Computed values

Compound	System	Method	Remark	Shift of the vacuum level by the adsorbate (relative to the adsorbate-free surface) [eV]
AlN(10-10), with one F on each top Al and one H on each top N	intact adsorbed MoO2Cl2, adsorbate coverage of 1.08 per nm²	r2SCAN on r2SCAN+rVV10 geometries	-	0.74
hydroxylated m-HfO2(-111) with 2.3 terminal OH, 2.3 bridging OH and 2.3 H2O per nm²	reacted F2 (split into 2 × F (on Hf)), adsorbate coverage of 0.76 per nm²	r2SCAN on r2SCAN+rVV10 geometries	other products may be lower	0.27
hydroxylated (001) surface of anatase TiO2 with 4.7 terminal OH groups per nm²	adsorbed product of the step O-H* + O-TiBr3* → (O)2TiBr2* + HBr (earlier: TiBr4 binds at O-H and loses Br as HBr), adsorbate coverage of 0.78 per nm²	r2SCAN on r2SCAN+rVV10 geometries	the real surface's full reconstruction is left out; the product may have lower forms	0.22
clean (1-102) face of Al2O3 in the alpha phase	reacted HCl (split into Cl (on Al) and H (on O)), adsorbate coverage of 0.82 per nm²	r2SCAN on r2SCAN+rVV10 geometries	other products may be lower	0.49
bare wurtzite ZnO(10-10)	intact adsorbed EtOH, coverage 0.75 per nm²	r2SCAN on r2SCAN+rVV10 geometries	-	-0.53
clean (100) surface of germanium with p(2×2) ordering of buckled dimers	intact adsorbed H2O, adsorbate coverage of 0.78 per nm²	r2SCAN on r2SCAN+rVV10 geometries	-	-0.46
α-cristobalite SiO2(101) surface with 4.9 Cl atoms per nm²	reacted AlMe2Cl (split into CH3AlCl2 (with Cl from the slab, on Cl) and CH3 (on Si)), adsorbate coverage of 0.61 per nm²	r2SCAN on r2SCAN+rVV10 geometries	other products may be lower	0.28
H–Si(110) (one Si–H bond per top-layer atom)	reacted RuO4 (split into HO3Ru (with H from the slab, on Si) and O (on Si)), adsorbate coverage of 0.80 per nm²	r2SCAN on r2SCAN+rVV10 geometries	other products may be lower	0.79